formula; symmetry; system; measured; theory; remark; result
WMn₂Al intermetallic; Fm-3m; (110)-oriented surface, thickness t = 6.2 Å; -; SevenNet-0 (machine-learned potential); -; surface energy 2.57 J/m2
WRh₃ intermetallic; I4/mmm; (100)-oriented surface, thickness t = 3.8 Å; -; r2SCAN meta-GGA; -; work function 4.75 eV
CaZn2AlSi; I-4m2; (100) surface, 8.0 Å film; -; DFT (PBEsol); -; theoretical band gap 0.00 eV
SrCaAuAg intermetallic; -; (110)-oriented slab, about 8 Å thick, with copper in place of the outermost silver; -; HISS; -; density of states within about 0.2 eV of the Fermi level 0.562 states/eV per atom
MnCo₄Ni₄ intermetallic; I4/mmm; (100)-oriented surface, thickness t = 7.4 Å; -; HSE12; -; work function 3.96 eV
Zr₄PtGa intermetallic; I422; Hf_Zr defect, 1-in-16 replacement; -; r2SCAN+SOC; -; density of states within about 0.4 eV of the Fermi level 0.979 states/eV per atom
Ru₂RhCoAl₄ intermetallic; R3m; (11-20)-oriented surface, thickness t = 10.4 Å; -; DFT-LDA; -; density of states within about 0.2 eV of the Fermi level 0.720 states/eV per atom
Ni₃AgSn₂Bi intermetallic; Cm; (010)-oriented surface, thickness t = 4.2 Å; -; HSE06 hybrid DFT; -; theoretical band gap 0.00 eV
AuRhO₂ (gold rhodium oxide); P6₃/mmc; Oᵢ⁰ defect, supercell size: 32 atoms; -; AK13; -; theoretical gap between filled and empty levels 0.000 eV
K₂TaNbO₆ (potassium tantalum niobium oxide); Cm; Hf_Ta defect, 1-in-4 replacement; -; r2SCAN meta-GGA; -; "lattice constant a 5.712 Å; lattice constant b 5.701 Å; lattice constant c 8.008 Å; mean distance from the doped site to its 6 nearest neighbours 2.080 Å; change in volume per atom 1.464 %"
SrCaSn intermetallic; -; (110)-oriented slab, about 11 Å thick, with magnesium in place of the outermost calcium; -; TASK; -; theoretical band gap 0.99 eV
Zn₄S₃Te; Cm; As_S defect (site 5 of 6), 1-in-12 replacement; -; r2SCAN meta-GGA; -; "lattice constant a 26.15 Å; lattice constant b 3.950 Å; lattice constant c 6.775 Å; mean distance from the doped site to its 4 nearest neighbours 2.397 Å; change in volume per atom 0.611 %"
Al8P7As; Pm; neutral As interstitial, 32-atom cell, from the pure elements; -; r2SCAN+D4; -; formation energy 4.41 eV
Th3P4-type Pa₃As₄; -; P_As defect, 1-in-16 replacement; -; r2SCAN meta-GGA; -; "lattice constant a 8.546 Å; mean distance from the doped site to its 9 nearest neighbours 3.017 Å; change in volume per atom -0.571 %"
GaAl₂BAs₄; Pmm2; As_Al⁰ defect, 64-atom supercell, elemental reference states; -; MACE-MPA-0 (machine-learned potential); -; formation energy 1.61 eV
NiPS (110) surface; P2₁/c; thickness t = 7.7 Å; -; r2SCAN+rVV10; -; work function 5.22 eV
NiAg2Cu4; R3m; (11-20) surface, 6.6 Å film; -; HSEsol; -; "density of states within about 0.2 eV of the Fermi level 0.249 states/eV per atom; spin polarisation near the Fermi level 7.30 %; largest spin moment on one atom 0.971 μB"
Hf3Ta3NbC7; P1; neutral Ta vacancy (site 3 of 3), 28-atom cell, from the pure elements; -; MACE-MPA-0 (machine-learned potential); -; formation energy 5.81 eV
HfPd₂Cu intermetallic; I4/mmm; (100)-oriented surface, thickness t = 9.8 Å; -; HISS+SOC; doubtful: it includes the strain energy of another functional's geometry; surface energy 2.04 J/m2
Co4Cu3; R-3m; -; -; DFT (PBEsol); -; volume 10.8 Å³/atom
Ca₃Ag₂F₈ (calcium silver fluoride); P2/m; (001)-oriented surface, thickness t = 9.6 Å; -; HSE03+SOC; -; ionization potential 7.20 eV
Co₂AuTe₄ (cobalt gold telluride); I4₁/amd; Br_Te defect, 1-in-16 replacement; -; optB88-vdW; doubtful: it includes the strain energy of another functional's geometry; substitution energy -0.05 eV
Fe₂Ge (iron germanide); I4/mmm; (101)-oriented surface, thickness t = 11.3 Å; -; HSE06 hybrid DFT; -; "density of states within about 0.2 eV of the Fermi level 0.308 states/eV per atom; spin polarisation near the Fermi level -29.05 %; largest spin moment on one atom 3.035 μB"
Co2AgSn4; R-3m; (0001) surface, 9.0 Å film; -; HISS; -; theoretical band gap 0.00 eV
CdI2-type titanium(IV) telluride; -; -; a = 3.757 Å (CdI2 type), density 6.34 g/cm³ (hexagonal); r2SCAN+D3(BJ); -; "lattice constant a 3.787 Å; lattice constant c 6.519 Å; density 6.215 g/cm³; mean distance to the nearest neighbour 2.762 Å; mean distance from Ti to its 6 nearest neighbours 2.762 Å"
Zr₅RuFe₄ intermetallic; P4/mmm; (101)-oriented surface, thickness t = 9.3 Å; -; HSE06 hybrid DFT; -; theoretical band gap 0.00 eV
Cu₆InSn intermetallic; P-6m2; -; -; r2SCAN meta-GGA; -; "lattice constant a 5.500 Å; lattice constant c 4.263 Å; density 9.144 g/cm³; mean distance to the nearest neighbour 2.603 Å; shortest distance between two atoms 2.562 Å"
La₂H₅ (lanthanum hydride); I4₁/amd; -; -; HISS; -; density of states within about 0.4 eV of the Fermi level 0.124 states/eV per atom
ZnLaSn intermetallic; I4/mmm; -; -; r2SCAN meta-GGA; -; "density 6.754 g/cm³; mean distance to the nearest neighbour 3.062 Å; mean distance from Zn to its 12 nearest neighbours 3.166 Å"
W₅Mo₇ intermetallic; C2/m; Mn_W defect (next to 6 Mo and 2 W), 1-in-15 replacement; -; r2SCAN+rVV10; -; substitution energy 0.44 eV
Zr₆AlTe₂ (zirconium aluminum telluride); P31m; P_Te defect, 1-in-6 replacement; -; HSE06 hybrid DFT; -; substitution energy -1.06 eV
YHOSe (010) surface; P2₁/m; thickness t = 9.9 Å; -; DFT (PBEsol); -; ionization potential 4.94 eV